Relaxed structures from a DFT study of the aqueous cleavage of the Si-N bond of Si(OH)3-N(SiH3)2 (a cluster model of silicon nitride) by water (helped by H2SO4); 3 further explicit waters, its parts already together

They can include metastable forms and fragments. Learned potentials proposed many of the starting structures.

The products' complex (19 H, 1 N, 11 O, 1 S and 3 Si atoms, singlet), relaxed in B3LYP-D4 in a continuum of water:
35
pbc="F F F"
O -1.326 -0.138 -1.221
Si -1.901 -1.438 -0.433
O -0.733 -2.479 0.058
O -2.741 -0.891 0.855
N 0.065 1.781 0.888
Si 0.785 3.151 -0.094
Si 0.47 1.682 2.674
O 1.211 -1.5 1.566
O 2.815 -1.606 -1.981
S 2.192 -0.157 -1.92
O 1.952 0.144 -0.498
O 3.197 0.702 -2.513
O 0.931 -0.209 -2.671
O -2.766 1.841 0.974
O -2.854 -2.28 -1.47
O 1.111 -3.496 -1.669
H -0.518 -0.203 -1.789
H -0.047 -2.151 0.708
H -2.83 0.087 0.951
H 0.552 2.82 -1.509
H 2.211 3.214 0.269
H 0.05 4.356 0.337
H 1.905 1.361 2.754
H -0.408 0.649 3.247
H 0.172 3.03 3.197
H 0.694 -3.722 -2.516
H 1.862 -2.144 1.884
H -0.983 1.811 0.807
H 0.37 0.912 0.412
H 1.656 -1.006 0.841
H -3.216 2.247 0.216
H -3.236 -3.121 -1.176
H 0.372 -3.19 -1.085
H 2.109 -2.345 -1.851
H -3.127 2.287 1.757
